1. the reaction MoCp2* → Mo(cyclo[CCHCHCHCH])(Cp)* + H* on Mo(111): harmonic transition-state theory on r²SCAN+rVV10//rev-vdW-DF2 (remark: the same calculation in rev-vdW-DF2 missed its lab check on barriers) log10(k_f/s⁻¹) at 200 °C 6.5, log10(k_f/s⁻¹) at 300 °C 7.7, log10(k_f/s⁻¹) at 400 °C 8.6, log10 of the reverse rate coefficient in s⁻¹ per surface site at 300 °C, for unit coverages of the reacting species 4.7
2. the reaction Ru(CH3)Cp(CO)2* + O* → Ru(cyclo[CCHCHCHCH])(CH3)(CO)2* + OH* on Ru(0001): harmonic transition-state theory on r²SCAN+rVV10//rev-vdW-DF2 (remark: the same calculation in rev-vdW-DF2 missed its lab check on barriers) log10 of the forward reaction rate per site in s⁻¹ at unit coverages and 200 °C 0.6, log10 of the forward reaction rate per site in s⁻¹ at unit coverages and 300 °C 2.8, log10 of the forward reaction rate per site in s⁻¹ at unit coverages and 400 °C 4.3, log10 of the reverse rate coefficient in s⁻¹ per surface site at 300 °C, for unit coverages of the reacting species -5.7